| crystal | case | method | e²qQ/h (⁹¹Zr) [MHz] | η | Voronoi spin population of the atom [electrons] | s-orbital spin population in the atom's PAW sphere [electrons] | spin-up minus spin-down p occupation in the atom's PAW sphere [electrons] | d contribution to the site's PAW-sphere spin magnetisation [electrons] |
|---|---|---|---|---|---|---|---|---|
| monoclinic zirconium oxide | C-on-O substitution, charge +3, spin 1/2, on the O site with 3 Zr at a mean 2.09 Å, about C1 symmetry, nucleus: Zr with 6 O at 2.03 to 2.32 Å and 1 C at 2.48 Å, 2.48 Å from the atom with the most spin | HSE | -32.8 | 0.80 | 0.060 | 0.010 | 0.004 | 0.036 |